Within rev-vdW-DF2//r2SCAN+rVV10, the reaction O-H* + RuO4 → O-RuO3(OH)* at a full inhibitor layer of butyl(dimethylamino)dimethylsilane (bound by SiMe2(nBu)(NMe2) + H* → SiC6H15* + C2H7N; 2.1 per nm²), less one molecule per cell, on OH-terminated amorphous SiO2 (4.1 OH nm⁻²) (1.45 nm² surface unit cell) (remark: not checked against measurements; one patch of a glass that a learned potential made; the slab has a lower form) is found to have a transition-state energy relative to the separated reactants of 1.02 eV, an activation energy Ea referenced to the adsorbed state of 1.40 eV, an increase in TS energy caused by the inhibitor, relative to the uninhibited surface, each at its best site of 0.31 eV and a ΔE_rxn (separated reactants → adsorbed products) of 0.90 eV.
The reaction [C6H13S]* + Mo(CO)6 → [C6H13S]Mo(CO)5* + CO at a full inhibitor layer of hexanethiol (bound by HexSH → C6H13S* + ½ H2; 6.1 per nm²), less one molecule per cell, on clean tungsten (110) surface (1.48 nm² surface unit cell) was studied in r2SCAN+rVV10 (remark: not checked against measurements; a lower path may exist; from a constrained structure, not a true saddle; the reference layer relaxed to a lower form; the top may be a constrained point on the way into the layer), where its transition-state energy relative to the separated reactants equals 2.62 eV.
Within rev-vdW-DF2//r2SCAN+rVV10, the reaction Ru(PhEt)(Et-chd) → Ru(PhEt)* + Et-chd* (Ru(PhEt)(Et-chd) = (1-ethyl-1,4-cyclohexadiene)(ethylbenzene)ruthenium) at a full inhibitor layer of 3-hexyne (bound by hexyne → C6H9* + ½ H2; 2.8 per nm²) on clean TiN (100) facet (1.78 nm² surface unit cell) (remark: not checked against measurements; from a constrained structure, not a true saddle) is found to have a transition-state energy relative to the separated reactants of 3.50 eV, an activation energy Ea referenced to the adsorbed state of 4.23 eV and an increase in TS energy caused by the inhibitor, relative to the uninhibited surface, each at its best site of 3.11 eV.
The reaction [C5H7O2]* + Mo(C6H6)2 → [C5H7O2]Mo(C6H6)* + C6H6 at a full inhibitor layer of acetylacetone (enol) (bound by Hacac + NH2* → C5H7O2* + NH3; 3.4 per nm²), less one molecule per cell, on NH2/NH-terminated amorphous Si3N4 (4.3 NH2/nm², 4.3 NH/nm²) (1.16 nm² surface unit cell) was studied in optB88-vdW//r2SCAN+rVV10 (remark: not checked against measurements; a structure isn't fully relaxed; from a constrained structure, not a true saddle; its edge-sharing tetrahedra may be unusually reactive; one patch of a glass that a learned potential made; the slab has a lower form), where its transition-state energy relative to the separated reactants equals 0.29 eV.